According to rev-vdW-DF2, Sn3Br4I2 (P-3m1) has a mean electron mass of 0.49 m_e.
At the RPA@r²SCAN level, TaRu2P2 (P-3m1) shows an energy of formation of -0.5 eV/atom.
According to r2SCAN, Sn$_{4}$Ge$_{5}$Si$_{5}$ (R3m) (-1% isotropic strain within the (0001) plane) has an energy relative to the unstrained cell of 2.605 meV/atom and a mean in-plane stress, positive in tension of -1.594 GPa.
According to r²SCAN+D3(BJ), Cu$_{2}$Te (P2$_{1}$/c) (remark: doubtful: the gap is so narrow that the bands may be crossed or inverted) has a theoretical smallest direct gap of 0.590 eV.
According to HSE06, SrB2PbO6 (R-3) (+1.5% biaxial strain in the (0001) plane) has a lattice constant a of 5.099 Å, a lattice constant c of 16.99 Å, a density of 5.370 g/cm³, a mean distance to the nearest neighbour of 1.576 Å, a shortest distance from O to its first shell of neighbours of 1.380 Å and a longest distance from O to its first shell of neighbours of 1.380 Å.
According to r2SCAN, Pd$_{6}$MnZr (P4/mmm) (same cell size and shape as TaMnPd$_{6}$) has an elastic constant C13 of 170.4 GPa, an elastic constant C33 of 258.9 GPa, an elastic constant C44 of 110.3 GPa, a largest spin moment on one atom of 4.289 μB, a Poisson's ratio (Hill average) of 0.334 and a longitudinal speed of sound in a polycrystal of 5.227 km/s.
At the r²SCAN+rVV10 level, CoFePBr (Pmm2) shows a lattice constant a of 3.594 Å, a lattice constant b of 3.666 Å, a lattice constant c of 5.224 Å, a density of 5.444 g/cm³ and a mean distance to the nearest neighbour of 2.188 Å.
According to HSE06, SrCO3 (R32) has a theoretical smallest direct gap of 6.549 eV.
At the SevenNet-l3i5 (machine-learned potential) level, Zn$_{3}$Cd$_{3}$TeS$_{3}$Se$_{2}$ (Cm) shows a volume of 26 Å³/atom.
At the r2SCAN level, Hf3Nb3Pt2 (Pmm2) shows a volume of 18 Å³/atom.
According to PBEsol, Ag2S (Cmcm) has a mean electron mass of 0.25 m_e. In experiments on Ag2S (β), the electron mass is 0.23 m_e.
According to PBEsol+SOC, Al$_{3}$Fe$_{5}$ (Im-3m) has a density of states within about 0.2 eV of the Fermi level of 0.966 states/eV per atom, a largest spin moment on one atom of 2.129 μB and a largest orbital moment on one atom, in size of 0.045 μB.